DFT results

We ran r2SCAN+rVV10 on Ti5Te8 (C2/m) and found that its ratio of bulk modulus to shear modulus is 1.45, its P-wave velocity V_P is 3.96 km s⁻¹, its transverse sound velocity is 2.37 km s⁻¹, its average sound speed v_avg is 2.62 km s⁻¹, its Debye temperature is 265 K and its theoretical minimum κ_L is 0.56 W/m-K.
When Ba3Sr2Al5Sn (P-6m2) is calculated with DFT-r2SCAN, the mean imaginary dielectric constant ε₂ due to interband transitions at wavelengths of 800 to 2500 nm is 21.